Crystal, Space group, System, Method, Lowest optical phonon at the zone centre (negative if imaginary) [cm⁻¹]
AlGa₃PAs₃, R3m, "(112̄0) in-plane biaxial strain of +2.4%, no out-of-plane cell relaxation", r2SCAN, 54.47